According to optB88-vdW, GaAlSc₂O₆ (Cm, no. 8) (biaxial ε∥ = -2.4%, (010) plane) (remark: doubtful) has a hole conductivity effective mass (directional harmonic mean) of 1.700 m₀. At the DFT-PBEsol level, SrPt2As2 (P4/nmm) (+1.5% biaxial strain in the (001) plane) shows a length of lattice vector a of 4.499 Å, a c of 9.794 Å, a volumetric mass density of 10.52 g cm⁻³, an avg. NN distance rNN of 2.677 Å, a d_min(As–first shell) of 2.479 Å and a maximum distance from As to its first-shell neighbors of 2.575 Å. At the DFT-PBE level, FeRuBi₂O₆ (R3, no. 146) (biaxial ε∥ = -3%, (0001) plane) shows a total magnetic moment per atom of 0.40 μB/atom. According to DFT-PBE, Ni₂Ge₃ (P3̄m1, no. 164) has a length of lattice vector a of 4.007 Å, a c of 5.448 Å, a volumetric mass density of 7.349 g cm⁻³ and an avg. NN distance rNN of 2.500 Å. At the DFT-PBEsol level, Au₂La (P6/mmm, no. 191) shows a volumetric mass density of 12.65 g cm⁻³, a length of lattice vector a of 4.753 Å and a c of 3.574 Å. At the DFT-PBEsol level, antimony pentoxide (Cmmm, no. 65) shows a DOS(EF) of 0.092 states/eV per atom. At the PBE0@PBE level, Li₈S₃O (Pm3̄m, no. 221) (biaxial ε∥ = +0.75%, (001) plane) shows a calculated minimum vertical band gap of 4.698 eV. According to DFT-r2SCAN, CsCl-type RuSi (Pm-3m) has a density of states N(E) averaged over approximately EF ± 0.2 eV of 0.109 states/eV per atom.